Calculated properties

When PtNiSi (P6_3/mmc) is calculated with PET-OMat-S (machine-learned potential), the volume per atom is 13 Å³/atom.